Simulation summary

Compound, Space group, Functional, Remark, Mixing enthalpy with respect to Imma MgZnPtO4 and Imma MgCdPtO4 [meV atom⁻¹]
orthorhombic Mg2ZnCdPt2O8, Imm2, HSE, doubtful: it includes the strain energy of another functional's geometry, 11.48